Computed values

## unsupported 5-cation-layer (111) slab cleaved from ferroelectric o-Hf<sub>0.5</sub>Zr<sub>0.5</sub>O<sub>2</sub> (Pca21), polar direction c, Hf/Zr/Hf/Zr plane sequence, each surface loses 1 O per 45 Å² cell and gains 2 Cl per O lost
PBEsol on r2SCAN+rVV10 geometries results
remark: not checked against measurements; includes the effect of the field from its faces' net charge; it may have no barrier to the lower form; only metastable
excess energy per surface area (mean of both faces, relative to the crystal and free HCl and H2O at 0 K): 0.759 J/m²
energy relative to the bulk monoclinic (P21/c) phase and free HCl and H2O at 0 K: 270.3 meV per cation
energy change from the bare film (per O replaced by 2 Cl, taking up HCl and giving off H2O, negative if favorable): -1.674 eV

## unsupported 12-cation-layer (101) slab cleaved from ferroelectric o-ZrO<sub>2</sub> (Pca21), polar along c, both faces bare and identified by their as-cleaved polarity
one-shot HSE06 on r2SCAN+rVV10 orbitals and geometries results
remark: not checked against measurements; the film left that phase as it relaxed, and what it became depends on the search
excess energy per surface area (mean of both faces, relative to the crystal): 1.728 J/m²
energy relative to the bulk monoclinic (P21/c) phase: 395.7 meV per cation